{"compound": "PtAu", "space_group": "R3̄m, rhombohedral", "method": "r²SCAN", "volume [Å³ per atom]": 16.3}
{"compound": "hafnium zirconate", "space_group": "I4̄m2, tetragonal", "system": "+0.75% (001) biaxial strain", "method": "r²SCAN", "remark": "without LO-TO splitting", "highest zone-center phonon frequency [cm⁻¹]": 626}